crystal; theory; remark; result
single In adatom at a triangular-microfacet step edge (B step) on the (111) face of Al; transition-state theory on PBEsol with r²SCAN+rVV10's prefactor; the same calculation in r2SCAN+rVV10 missed its lab check on barriers; "k_hop,down per path (T = 25 °C) 1.2e+09 s⁻¹; k_hop,down per path (T = 100 °C) 4.2e+09 s⁻¹; k_hop,down per path (T = 250 °C) 1.7e+10 s⁻¹"
a single Ti adatom at a B step (with a triangular microfacet) of Ir(111); transition-state theory on r²SCAN+rVV10; "this method missed its lab check on barriers; the program warned about an electronic state"; "k_hop,down per path (T = 25 °C) 7.8 s⁻¹; k_hop,down per path (T = 100 °C) 1700 s⁻¹; k_hop,down per path (T = 250 °C) 770000 s⁻¹; k_hop,down per path (T = 400 °C) 2.3e+07 s⁻¹"
single gold adatom at an A-type step, with its square microfacet, on Ag(111); transition-state theory on r²SCAN+rVV10; this method missed its lab check on barriers; "k_hop,down per path (T = 25 °C) 73000 s⁻¹; k_hop,down per path (T = 100 °C) 2.1e+06 s⁻¹; k_hop,down per path (T = 250 °C) 9.2e+07 s⁻¹; k_hop,down per path (T = 400 °C) 7.6e+08 s⁻¹"
single Mn adatom at a triangular-microfacet step edge (B step) on the (0001) face of Mg; transition-state theory on PBEsol with r²SCAN+rVV10's prefactor; the same calculation in r2SCAN+rVV10 missed its lab check on barriers; "k_hop,down per path (T = 25 °C) 8.5e+06 s⁻¹; k_hop,down per path (T = 100 °C) 8.6e+07 s⁻¹; k_hop,down per path (T = 250 °C) 1.2e+09 s⁻¹; k_hop,down per path (T = 400 °C) 5.3e+09 s⁻¹"
a single Pt adatom at a B step (with a triangular microfacet) of Rh(111); transition-state theory on PBEsol; the same calculation in r2SCAN+rVV10 missed its lab check on barriers; "k_hop,down per path (T = 25 °C) 510 s⁻¹; k_hop,down per path (T = 100 °C) 40000 s⁻¹; k_hop,down per path (T = 250 °C) 5.7e+06 s⁻¹; k_hop,down per path (T = 400 °C) 9e+07 s⁻¹"
a single Rh adatom at an A step (with a square microfacet) of Os(0001); transition-state theory on RPBE with r²SCAN+rVV10's prefactor; the same calculation in r2SCAN+rVV10 missed its lab check on barriers; "k_hop,down per path (T = 25 °C) 36 s⁻¹; k_hop,down per path (T = 100 °C) 5600 s⁻¹; k_hop,down per path (T = 250 °C) 1.8e+06 s⁻¹; k_hop,down per path (T = 400 °C) 4.3e+07 s⁻¹"
single Ni adatom at a triangular-microfacet step edge (B step) on the (0001) face of Hf; transition-state theory on r²SCAN+rVV10 with PBEsol's prefactor; "this method missed its lab check on barriers; the slab's magnetism may be an artefact"; "k_hop,down per path (T = 25 °C) 5.3e-12 s⁻¹; k_hop,down per path (T = 100 °C) 3.2e-07 s⁻¹; k_hop,down per path (T = 250 °C) 0.092 s⁻¹; k_hop,down per path (T = 400 °C) 98 s⁻¹"
single rhodium adatom at an A-type step, with its square microfacet, on Pt(111); transition-state theory on PBEsol; "the same calculation in r2SCAN+rVV10 missed its lab check on barriers; functionals disagree on its spin"; "k_hop,down per path (T = 25 °C) 150 s⁻¹; k_hop,down per path (T = 100 °C) 17000 s⁻¹; k_hop,down per path (T = 250 °C) 3.7e+06 s⁻¹; k_hop,down per path (T = 400 °C) 7.2e+07 s⁻¹"
single Zn adatom at a triangular-microfacet step edge (B step) on the (111) face of Au; transition-state theory on RPBE with r²SCAN+rVV10's prefactor; "the same calculation in r2SCAN+rVV10 missed its lab check on barriers; only a scale, as the barrier is under 3 kT"; "k_hop,down per path (T = 250 °C) 2.5e+11 s⁻¹; k_hop,down per path (T = 400 °C) 4e+11 s⁻¹"
single antimony adatom at an A-type step, with its square microfacet, on Pd(111); transition-state theory on r²SCAN+rVV10 with PBEsol's prefactor; "this method missed its lab check on barriers; the slab's magnetism may be an artefact"; "k_hop,down per path (T = 25 °C) 0.0038 s⁻¹; k_hop,down per path (T = 100 °C) 3.6 s⁻¹; k_hop,down per path (T = 250 °C) 8600 s⁻¹; k_hop,down per path (T = 400 °C) 650000 s⁻¹"
single ruthenium adatom at an A-type step, with its square microfacet, on Re(0001); transition-state theory on RPBE with r²SCAN+rVV10's prefactor; the same calculation in r2SCAN+rVV10 missed its lab check on barriers; "k_hop,down per path (T = 25 °C) 3.2e-05 s⁻¹; k_hop,down per path (T = 100 °C) 0.088 s⁻¹; k_hop,down per path (T = 250 °C) 740 s⁻¹; k_hop,down per path (T = 400 °C) 110000 s⁻¹"
single Sn adatom at a triangular-microfacet step edge (B step) on the (0001) face of Ti; transition-state theory on PBEsol; "the same calculation in r2SCAN+rVV10 missed its lab check on barriers; the adatom is metastable, as it's lower once it enters or rearranges the surface; a lower route may have been missed"; "k_hop,down per path (T = 25 °C) 6.8e-07 s⁻¹; k_hop,down per path (T = 100 °C) 0.0030 s⁻¹; k_hop,down per path (T = 250 °C) 44 s⁻¹; k_hop,down per path (T = 400 °C) 8900 s⁻¹"
Mn monomer at a close-packed step on V(110); transition-state theory on r²SCAN+rVV10 with PBEsol's prefactor; "this method missed its lab check on barriers; the program warned about an electronic state; functionals disagree on its spin"; "k_hop,down per path (T = 25 °C) 0.00015 s⁻¹; k_hop,down per path (T = 100 °C) 0.37 s⁻¹; k_hop,down per path (T = 250 °C) 2800 s⁻¹; k_hop,down per path (T = 400 °C) 400000 s⁻¹"
single In adatom at a triangular-microfacet step edge (B step) on the (0001) face of Ru; transition-state theory on RPBE with PBEsol's prefactor; the same calculation in r2SCAN+rVV10 missed its lab check on barriers; "k_hop,down per path (T = 25 °C) 5.6e+06 s⁻¹; k_hop,down per path (T = 100 °C) 6.5e+07 s⁻¹; k_hop,down per path (T = 250 °C) 1.1e+09 s⁻¹; k_hop,down per path (T = 400 °C) 5e+09 s⁻¹"
Mg monomer at a close-packed step on Cu(100); transition-state theory on PBEsol with r²SCAN+rVV10's prefactor; the same calculation in r2SCAN+rVV10 missed its lab check on barriers; "k_hop,down per path (T = 25 °C) 2500 s⁻¹; k_hop,down per path (T = 100 °C) 190000 s⁻¹; k_hop,down per path (T = 250 °C) 2.6e+07 s⁻¹; k_hop,down per path (T = 400 °C) 4e+08 s⁻¹"
single zinc adatom at an A-type step, with its square microfacet, on Co(0001); transition-state theory on r²SCAN+rVV10 with RPBE's prefactor; this method missed its lab check on barriers; "k_hop,down per path (T = 25 °C) 6700 s⁻¹; k_hop,down per path (T = 100 °C) 340000 s⁻¹; k_hop,down per path (T = 250 °C) 3e+07 s⁻¹; k_hop,down per path (T = 400 °C) 3.5e+08 s⁻¹"